Computed values

When HgTe₂Th (Fm3̄m) is calculated with DFT-HSE06, the calculated band gap is 0.6 eV. When Fr2Nd2MgCdPo6 (Amm2) is calculated with r2SCANh (remark: 4f levels left out), the calculated band gap is 2.0 eV. We ran DFT-HSE06 on C₅H₄ (I4̄2m) and found that its calculated band gap is 5.0 eV. When BeCuO₂ (P4₂/mmc) is calculated with r2SCAN+U+rVV10, the calculated band gap is 1.7 eV. We ran r2SCAN+rVV10 on Bi₂S₆SnZr (P2₁/m) and found that its calculated band gap is 1.1 eV. We ran DFT-HSE06 on CaBe2P2 (P-3m1) and found that its calculated band gap is 1.4 eV. When Ga₂O₆SiZn (Cmcm) is calculated with DFT-r2SCAN, the calculated band gap is 3.6 eV. We ran DFT-HSE06 on F₂₀In₃N₂O₂Sc₃ (P1̄) and found that its calculated band gap is 4.7 eV. When CoMo3S8 (P3m1) is calculated with DFT-r2SCAN, the calculated band gap is 0.0 eV. When Ag₃Al₂La₃ (Cm) is calculated with DFT-r2SCAN, the calculated band gap is 0.0 eV. When TiPtCu2 (Pm) is calculated with DFT-r2SCAN, the calculated band gap is 0.0 eV. When CdBiAs (I212121) is calculated with DFT-HSE06, the calculated band gap is 0.0 eV.